First-principles data

| Compound | Space group | Functional | Result |
|---|---|---|---|
| BaSnZr2O6 | Pmm2 | RPBE | theoretical bandgap 2.86 eV |
| CrP2O7 | P21 | PBE+U | largest local magnetic moment (spin contribution) 2.210 μB |